Simulation summary

We ran rev-vdW-DF2 on Mo(CH₂CHCHCH₂)_ads → Mo_ads + CH₂CHCHCH₂_ads on molybdenum (110) (remark: this method missed its lab check) and found that its activation barrier relative to the adsorbed reactant is 0.66 eV.
We ran CCSD(T)//PBE0-D3(BJ) on the gas-phase reaction CCl2 → CCl + Cl and found that its ΔH_diss(298 K) of the bond is 316.7 kJ mol⁻¹.
When bulk GaAs (F-43m) in which 3.7% of the gallium sites are occupied by zinc (impurity density 8.1×10²⁰ cm⁻³) (periodic neutral impurities, r2SCAN lattice of the undoped host, spin-orbit coupling neglected) is calculated with r²SCAN (remark: the same calculation in HSE06 missed its lab check), the BM shift (undoped host, RBA, same hole density p) is 0.471 eV, the optical hole mass with E_F shifted rigidly in the undoped host bands to give the same hole count is 0.413 m_0 and the bare plasma energy for the same number of holes in the rigid bands of the undoped host is 1.65 eV.
We ran transition-state theory on CCSD(T)//PBE0-D3(BJ) on the gas-phase reaction GaH2(NH2) → GaH + NH3 (remark: not checked against measurements) and found that its log10(k∞/s⁻¹) at 200 °C is -15.0, its log10(k∞/s⁻¹) at 300 °C is -10.0 and its log10(k∞/s⁻¹) at 400 °C is -6.4.
We ran LDA on Pca2₁ Hf₀.₅Zr₀.₅O₂ with 3.12% Y on cation sites and 1.56% H on anion sites (cell and ions relaxed to zero stress, single Zr₁₆Hf₁₅YO₆₃H SQS cell) and found that its average low-frequency dielectric constant at constant strain is 22.7, its ε_11^S (static, a = long axis) is 19.9, its static dielectric tensor component ε_22 at constant strain is 24.7 and its static dielectric constant along the polar c axis at fixed strain is 23.6.
We ran optB88-vdW//r2SCAN+rVV10 on the reaction EtOH → OEt* + H* (by O-H scission; EtOH = ethanol) on bare C54-TiSi₂(001) slab (simulation cell cross-section 1.57 nm²) (remark: not checked against measurements; other bonds change too; the slab has a lower form) and found that its energy of the adsorbed products relative to the separated reactants is -1.98 eV.
When the hcp Ru twin boundary with twin plane (314̄3) is calculated with r²SCAN (remark: this method missed its lab check), the grain boundary energy is 2.057 J/m2 and the excess volume per unit area is 0.28 Å.
We ran rev-vdW-DF2//r2SCAN+rVV10 on the reaction [C5H13O2Si]* + Ru(tmm)(CO)3 → [C5H13O2Si]Ru(tmm)(CO)2* + CO (Ru(tmm)(CO)3 = tricarbonyl(trimethylenemethane)ruthenium) at a full inhibitor layer of trimethoxy(propyl)silane (bound by Si(nPr)(OMe)3 + H* → SiC5H13O2* + CH4O; 2.5 per nm²) on a-HfO₂ with an OH site density of 6.7 sites/nm² (simulation cell cross-section 1.19 nm²) (remark: not checked against measurements; one patch of a glass that a learned potential made) and found that its saddle-point energy relative to the isolated reactants is 1.42 eV, its E_TS − E_IS, with the adsorbed state as initial state (IS) is 1.85 eV, its energy of the adsorbed products relative to the separated reactants is 1.29 eV and its reaction energy to the fully separated products, referenced to the separated reactants is 1.30 eV.
When the etch step (*Si)(*SiH)2SiH + H2O(g) → (*SiH)2SiH(OH) + *SiH (H2O breaking the Si-Si back bond) on Si(110), with one H on each top Si atom (1.25 nm² cell) is calculated with transition-state theory on rev-vdW-DF2//r2SCAN+rVV10 (remark: r2SCAN+rVV10 missed its lab check on barriers), the base-10 logarithm of the reaction rate in s⁻¹ per unoccupied site, starting from the gaseous reactant at 1 Torr and 25 °C is -19.7, the base-10 logarithm of the reaction rate in s⁻¹ per unoccupied site, starting from the gaseous reactant at 1 Torr and 250 °C is -10.1, the base-10 logarithm of the reaction rate in s⁻¹ per unoccupied site, starting from the gaseous reactant at 1 Torr and 600 °C is -5.0 and the log₁₀[k(25 °C)/s⁻¹] for reaction from the adsorbed complex is -13.5.
We ran HSE06 on r2SCAN geometries on an O atom (bonded to 2 In, 1 Ga and 1 Zn; 3.08 Å from the defect) at an O vacancy holding one H (charge +1; as H on metal; the missing O was bonded to 1 In, 1 Ga and 1 Zn; nearest metals In at 1.7 Å, Ga at 2.1 Å, Zn at 2.2 Å, Zn at 2.8 Å and Ga at 3.0 Å) in amorphous InGaZnO4 (cooled at 3 K/ps) (remark: such values missed their lab check; a learned potential made the glass) and found that its ¹⁷O quadrupole coupling constant (C_Q) is -1.96 MHz.
We ran LAK + Boltzmann transport with a constant mean free path on Al₂La₂I (space group P6₃/mmc, #194) (structure optimized with r2SCAN) (remark: not checked against measurements; without dispersion, so weakly bound layers or chains may lie too far apart) and found that its three-axis-averaged transverse orbital Δρ/ρ(0) at Bℓ = 100 T nm (ℓ the mean free path) is 0.53 %, its three-axis-averaged transverse orbital Δρ/ρ(0) at Bℓ = 1000 T nm (ℓ the mean free path) is 30 %, its longitudinal orbital MR ratio [ρ(B) − ρ(0)]/ρ(0) at Bℓ = 100 T nm, three-axis mean is 0.41 % and its longitudinal orbital MR ratio [ρ(B) − ρ(0)]/ρ(0) at Bℓ = 1000 T nm, three-axis mean is 12 %.
When an In atom (bonded to 5 O; 3.98 Å from the defect) at interstitial H (charge -1; as H on metal; nearest metals In at 1.8 Å, Ga at 2.2 Å, Zn at 2.3 Å, In at 3.1 Å and In at 3.3 Å) in a-InGaZnO (In:Ga:Zn = 3:1:2) is calculated with r²SCAN (remark: not checked against measurements; a learned potential made the glass; usually not the lowest form at this charge; without the cell's charged background, about 0.2 eV higher per unit of positive charge; with the core hole its sign may differ), the In 1s XPS binding energy shift (initial-state approximation) referenced to the mean of all In sites in the defect-free film is 0.01 eV and the ΔE_B(In 1s, initial state) with respect to the same site in the defect-free cell is 0.04 eV.